{"formula": "rearranged amorphous SiO2 surface with free OH at an adsorbed HF coverage of 4.1 nm⁻²", "case": "removal of one surface atom as H2O(g), 1.45 nm² surface cell", "xc": "HSE06//r²SCAN+rVV10", "remark": "not checked against measurements; a rebuilt layer, which a real surface needn't reach; an upper bound; one patch of a glass that a learned potential made", "energy required for removal at the least strongly held site found, any ligands being taken from the surface [eV]": 0.74}
{"formula": "silicon (111) surface, initially bare with a (2×2) adatom and rest-atom structure, with 10.4 × 10¹⁴ Br atoms/cm² adsorbed", "case": "removal of one surface atom as SiBr3(g), 1.53 nm² surface cell", "xc": "RPBE//r²SCAN+rVV10", "remark": "not checked against measurements; a rebuilt layer, which a real surface needn't reach; an upper bound", "energy required for removal at the least strongly held site found, any ligands being taken from the surface [eV]": 0.76}
{"formula": "Ir(100) surface carrying 13.6 adsorbed nitrogen atoms per nm², with no termination before adsorption", "case": "removal of one surface atom as Ir(g), 1.18 nm² surface cell", "xc": "RPBE//r²SCAN+rVV10", "remark": "not checked against measurements; a rebuilt layer, which a real surface needn't reach; an upper bound", "energy required for removal at the least strongly held site found, any ligands being taken from the surface [eV]": 7.18}
{"formula": "S-covered (7.7 per nm²) rearranged C54-TiSi2(001), starting from the bare surface", "case": "removal of one surface atom as SiS(g), 1.57 nm² surface cell", "xc": "rev-vdW-DF2//r²SCAN+rVV10", "remark": "not checked against measurements; a rebuilt layer, which a real surface needn't reach; an upper bound", "energy required for removal at the least strongly held site found, any ligands being taken from the surface [eV]": 3.02}
{"formula": "β-Si3N4(0001) with 6.0 OH and 6.0 NH per nm², after adsorbing 5.3 HCl per nm²", "case": "removal of one surface atom as SiCl4(g), 1.50 nm² cell", "xc": "r²SCAN+rVV10", "remark": "not checked against measurements; a rebuilt layer, which a real surface needn't reach; an upper bound; the starting surface has a lower form", "energy required for removal at the least strongly held site found, any ligands being taken from the surface [eV]": 4.88}
{"formula": "fluorinated bixbyite Y2O3(111) (3.1 bridging F/nm²) after adsorption of 1.0 HF/nm²", "case": "removal of one surface atom as H2O(g), 1.94 nm² surface cell", "xc": "r²SCAN+rVV10", "remark": "not checked against measurements; an upper bound", "energy required for removal at the least strongly held site found, any ligands being taken from the surface [eV]": 4.30}
{"formula": "Ge(111), with one H on each top Ge atom, after replacing 2.4 H per nm² by Cl", "case": "removal of one surface atom as GeCl2(g), 1.25 nm² cell", "xc": "HSE06//r²SCAN+rVV10", "remark": "not checked against measurements; an upper bound; its electronic state is in doubt", "energy required for removal at the least strongly held site found, any ligands being taken from the surface [eV]": 4.61}
{"formula": "4H-SiC(000-1), with one H on each top C atom, after adsorbing 6.1 HCl per nm²", "case": "removal of one surface atom as CCl4(g), 0.98 nm² cell", "xc": "rev-vdW-DF2//r²SCAN+rVV10", "remark": "not checked against measurements; a rebuilt layer, which a real surface needn't reach; an upper bound; on the hexagonally stacked one of this polytype's two terraces", "energy required for removal at the least strongly held site found, any ligands being taken from the surface [eV]": 9.76}
{"formula": "F adsorbed on clean InP(110), coverage 16.3 nm⁻²", "case": "removal of one surface atom as PF3(g), 1.47 nm² surface cell", "xc": "r²SCAN+rVV10", "remark": "not checked against measurements; a rebuilt layer, which a real surface needn't reach; an upper bound", "energy required for removal at the least strongly held site found, any ligands being taken from the surface [eV]": 1.44}
{"formula": "amorphous Si2N2O with 1.7 NH2, 3.4 OH and 3.4 NH per nm², after adsorbing 3.4 HCl per nm²", "case": "removal of one surface atom as SiCl4(g), 1.18 nm² cell", "xc": "RPBE//r²SCAN+rVV10", "remark": "not checked against measurements; a rebuilt layer, which a real surface needn't reach; an upper bound; one patch of a glass that a learned potential made; the starting surface has a lower form", "energy required for removal at the least strongly held site found, any ligands being taken from the surface [eV]": 4.51}
{"formula": "TiO2(110) (rutile, initially clean) + 3.5 HBr(ads) per nm²", "case": "removal of one surface atom as H2O(g), 1.15 nm² surface cell", "xc": "HSE06//r²SCAN+rVV10", "remark": "not checked against measurements; a rebuilt layer, which a real surface needn't reach; an upper bound; sensitive to the slab's thickness", "energy required for removal at the least strongly held site found, any ligands being taken from the surface [eV]": 1.14}
{"formula": "Cu(100) surface carrying 3.9 adsorbed sulfur atoms per nm², with no termination before adsorption", "case": "removal of one surface atom as Cu(g), 1.01 nm² surface cell", "xc": "RPBE//r²SCAN+rVV10", "remark": "not checked against measurements; an upper bound", "energy required for removal at the least strongly held site found, any ligands being taken from the surface [eV]": 3.58}
{"formula": "AlN(0001), with NH2 on three in four of the top Al atoms and NH3 on the rest, after adsorbing 6.0 HCl per nm²", "case": "removal of one surface atom as NH3(g), 1.00 nm² cell", "xc": "HSE06//r²SCAN+rVV10", "remark": "not checked against measurements; an upper bound; the polar slab has an unscreened field", "energy required for removal at the least strongly held site found, any ligands being taken from the surface [eV]": 0.46}
{"formula": "initially bare ZrN(100), after adsorbing 28.6 O per nm²", "case": "removal of one surface atom as ZrO2(g), 0.84 nm² cell", "xc": "RPBE//r²SCAN+rVV10", "remark": "not checked against measurements; a rebuilt layer, which a real surface needn't reach; an upper bound; its electronic state is in doubt; the slab may be too thin", "energy required for removal at the least strongly held site found, any ligands being taken from the surface [eV]": 7.66}
{"formula": "GaN(10-10):NH2,H (one NH2 per top Ga, one H per top N) with 4.1 NH2 nm⁻² → F", "case": "removal of one surface atom as GaF3(g), 0.99 nm² surface cell", "xc": "HSE06//r²SCAN+rVV10", "remark": "not checked against measurements; an upper bound", "energy required for removal at the least strongly held site found, any ligands being taken from the surface [eV]": 6.82}
{"formula": "initially bare W(100), after adsorbing 10.0 F per nm²", "case": "removal of one surface atom as WF4(g), 0.80 nm² cell", "xc": "rev-vdW-DF2//r²SCAN+rVV10", "remark": "not checked against measurements; an upper bound; r2SCAN+rVV10's magnetism here may be an artefact", "energy required for removal at the least strongly held site found, any ligands being taken from the surface [eV]": 7.25}
{"formula": "Si0.5Ge0.5(100)-(2×1) bearing one H on each dimer atom, following adsorption of 3.3 HCl per square nanometre", "case": "removal of one surface atom as GeH2(g), 1.23 nm² surface cell", "xc": "rev-vdW-DF2//r²SCAN+rVV10", "remark": "not checked against measurements; a rebuilt layer, which a real surface needn't reach; an upper bound; one random arrangement of the alloy", "energy required for removal at the least strongly held site found, any ligands being taken from the surface [eV]": 2.61}
{"formula": "initially bare α-Al2O3(1-102), after adsorbing 6.6 HBr per nm²", "case": "removal of one surface atom as H2O(g), 1.22 nm² cell", "xc": "r²SCAN+rVV10", "remark": "not checked against measurements; a rebuilt layer, which a real surface needn't reach; an upper bound", "energy required for removal at the least strongly held site found, any ligands being taken from the surface [eV]": 2.67}
{"formula": "initially bare Ru(10-10), after adsorbing 4.4 S per nm²", "case": "removal of one surface atom as Ru(g), 0.92 nm² cell", "xc": "r²SCAN+rVV10", "remark": "not checked against measurements; an upper bound; its electronic state is in doubt; r2SCAN+rVV10's magnetism here may be an artefact", "energy required for removal at the least strongly held site found, any ligands being taken from the surface [eV]": 7.50}
{"formula": "diamond(111), with one H on each top C atom, after adsorbing 18.3 O per nm²", "case": "removal of one surface atom as CO(g), 0.88 nm² cell", "xc": "HSE06//r²SCAN+rVV10", "remark": "not checked against measurements; an upper bound", "energy required for removal at the least strongly held site found, any ligands being taken from the surface [eV]": 6.10}
{"formula": "Pd(111) surface carrying 15.3 adsorbed bromine atoms per nm², with no termination before adsorption", "case": "removal of one surface atom as PdBr2(g), 0.79 nm² surface cell", "xc": "r²SCAN+rVV10", "remark": "not checked against measurements; a rebuilt layer, which a real surface needn't reach; an upper bound; its electronic state is in doubt; r2SCAN+rVV10's magnetism here may be an artefact", "energy required for removal at the least strongly held site found, any ligands being taken from the surface [eV]": 3.35}
{"formula": "initially bare Al(100), after adsorbing 3.1 S per nm²", "case": "removal of one surface atom as Al(g), 1.27 nm² cell", "xc": "RPBE//r²SCAN+rVV10", "remark": "not checked against measurements; a rebuilt layer, which a real surface needn't reach; an upper bound", "energy required for removal at the least strongly held site found, any ligands being taken from the surface [eV]": 3.45}
{"formula": "Nb(110) surface carrying 9.8 adsorbed sulfur atoms per nm², with no termination before adsorption", "case": "removal of one surface atom as Nb(g), 0.92 nm² surface cell", "xc": "rev-vdW-DF2//r²SCAN+rVV10", "remark": "not checked against measurements; a rebuilt layer, which a real surface needn't reach; an upper bound", "energy required for removal at the least strongly held site found, any ligands being taken from the surface [eV]": 7.76}
{"formula": "bare SrO-terminated tetragonal SrTiO3(001) after adsorption of 5.0 HF per nm²", "case": "removal of one surface atom as SrF2(g), 1.21 nm² surface cell", "xc": "HSE06//r²SCAN+rVV10", "remark": "not checked against measurements; a rebuilt layer, which a real surface needn't reach; an upper bound", "energy required for removal at the least strongly held site found, any ligands being taken from the surface [eV]": 3.80}